DFT results

## Hf3ZrTa2W2Si4 (Pm)
TM results
remark: doubtful: it includes the strain energy of another functional's geometry
ΔH_mix relative to Hf2TaWSi2 (Pmn21) and Zr2TaWSi2 (Pmn21): 0.400 meV per atom